[LDA (VWN)] Pd6CuAl2(0 0 1) slab (Fmmm), t_film = 18.2 Å: N(E) within ~0.2 eV of EF = 0.311 states/eV per atom
[DFT-LDA] chalcopyrite CuGaS2 (I-42d), Hf substituting for Cu, 1 in 8: maximum site-projected spin moment = 0.334 μB
[BEEF-vdW] YFe4Sn6 (I-42m), (001) surface, 4.7 Å film: workfunction = 4.3 eV
[DFT-LDA] AlGaSb2O8 (Cm) (remark: doubtful: it includes the strain energy of another functional's geometry): heat of formation = -2.0 eV atom⁻¹